Computed values

formula	symmetry	case	method	remark	result
Ca₄In₂N	I4₁/amd	Se_N, substituted fraction x = 1/4	DFT-PBEsol	-	ΔE_sub -0.28 eV
NiAl5	P2/m	(001) surface, 19.4 Å film	DFT-PBEsol	doubtful: the cells may differ in a second way, such as a distortion that only some of them made, so their differences needn't come from the stated change	work function Φ 4.14 eV
quaternary Heusler VFeCoSi	-	-	DFT-PBE	-	unit-cell parameter a 5.649 Å; density 7.140 g/cm3; nearest-neighbor distance averaged over all atoms 2.446 Å; average distance d_avg from V to the 8 nearest atoms 2.446 Å
IrPtGeSi (100)	Pmn2₁	film thickness 3.6 Å	vdW-DF2	-	work function Φ 4.86 eV